| crystal | symmetry | case | method | remark | surface energy [J m⁻²] |
|---|---|---|---|---|---|
| Zn₃CdSe₃Te | P3m1, no. 156 | (112̄0) facet, 4.1 Å film | HISS | doubtful: it includes the strain energy of another functional's geometry | 0.2 |
| Sr3Ni3Ga4 | R3m | (11-20) surface, 20.5 Å film | HSE06 | doubtful: it includes the strain energy of another functional's geometry | 1.0 |
| intermetallic Ca₂YGa₆ | P6/mmm, no. 191 | (101̄0) facet, 6.3 Å film | HSE12s | doubtful: it includes the strain energy of another functional's geometry | 1.0 |
| intermetallic Ti₄Nb₄Zn | I4/mmm, no. 139 | (1 0 0) facet, 9.4 Å film | HSE06 | doubtful: it includes the strain energy of another functional's geometry | 2.1 |
| yttrium iron silicide (Y₂Fe₃Si) | P6₃/mmc, no. 194 | (101̄0) facet, 8.8 Å film | HSE06 | doubtful: it includes the strain energy of another functional's geometry | 1.0 |
| intermetallic WRh | P4/mmm, no. 123 | (1 1 0) facet, 11.6 Å film | SevenNet-l3i5 (machine-learned potential) | - | 2.4 |
| lithium copper silicide (LiCu₂Si) | Fm3̄m, no. 225 | (1 1 0) facet, 8.0 Å film | HSE12s | doubtful: it includes the strain energy of another functional's geometry | 1.1 |
| Ga₅N₂P₃ | Imm2, no. 44 | (1 0 0) facet, 5.4 Å film | MACE-MPA-0 (machine-learned potential) | - | 0.7 |
| scandium cobalt selenide (Sc₇Co₂Se₂) | Imm2, no. 44 | (0 1 0) facet, 13.8 Å film | optPBE-vdW | doubtful: it includes the strain energy of another functional's geometry | 1.8 |
| calcium copper oxide (Ca₃Cu₂O₅) | Immm, no. 71 | (0 1 0) facet, 7.6 Å film | WC | doubtful: it includes the strain energy of another functional's geometry | 1.3 |
| AgCuS | Pnma | (100) surface, 15.9 Å film | r2SCAN+D3(BJ)-ATM | - | 0.9 |
| NaCdAs | Pnma | (001) surface, 16.0 Å film | r2SCAN | - | 0.5 |